Calculated properties

Task: estimate the r²SCAN result for Ag6AuSc5(SeO4)12 (C2/m).
Answer: energy of formation -1.16 eV/atom

Q: What does r²SCAN give for Hf<sub>3</sub>Sc<sub>2</sub> (Cmcm)?
A: The density is 8.98 g/cm³, the energy above competing phases is 11 meV/atom, the cohesive energy is 5.42 eV/atom and the states at Fermi level is 0.96 per eV per atom.

Q: What does r2SCAN+rVV10 give for CuK<sub>3</sub>Te<sub>2</sub> (R-3c)?
A: The bulk modulus is 16 GPa.

Task: estimate the r²SCAN result for CdPbS<sub>2</sub> (R-3m).
Answer: electronic permittivity by r2SCAN 10.44

Q: What does DD-RSH-CAM with spin-orbit coupling give for Na<sub>2</sub>PtSe<sub>2</sub> (Cmc2<sub>1</sub>)?
A: The calculated band gap is 2.36 eV.

Q: What does r²SCAN give for the (110) surface of BaCa7Te8F48 (I4mm) (remark: perhaps lowered by a distortion)?
A: The surface energy is 0.20 J/m2.

Q: What does r²SCAN give for Cd<sub>3</sub>InLiMgO<sub>6</sub> (Fdd2)?
A: The energy of formation is -1.74 eV/atom.

Q: What does r²SCAN give for the (01-18) face of Cu<sub>2</sub>La<sub>2</sub>Te (R-3m)?
A: The surface energy is 0.79 J/m2.

Q: What does HSE give for Lu3BiO6 (Ia-3)?
A: The calculated band gap is 3.46 eV.

Task: estimate the r²SCAN result for Ag<sub>3</sub>P<sub>6</sub>Sn<sub>5</sub> (I-43m).
Answer: shear modulus 30 GPa and Young's modulus 76 GPa

Task: estimate the the study of doping limits (r2SCAN+rVV10, against HSE06's band edges) result for KScTe<sub>2</sub> (R-3m).
Answer: p-type doping limit above the valence-band top -0.76 eV and n-type doping limit below the conduction-band bottom -0.72 eV

Q: What does r²SCAN give for nickel triphosphide (NiP<sub>3</sub>) (Im-3)?
A: The shear modulus is 85 GPa and the Young's modulus is 208 GPa.

Q: What does r2SCAN+rVV10 give for the (110) face of AsIr<sub>2</sub> (Fm-3m)?
A: The surface energy is 2.14 J/m2.

Task: estimate the r²SCAN result for Au<sub>4</sub>Cu (R-3m).
Answer: shear modulus 22 GPa and Young's modulus 62 GPa

Q: What does r²SCAN give for Al<sub>4</sub>F<sub>15</sub>Pd (C2)?
A: The bulk modulus is 50 GPa.

Task: estimate the r²SCAN result for TaMnGe (P-62m).
Answer: volume 15.0 Å³/atom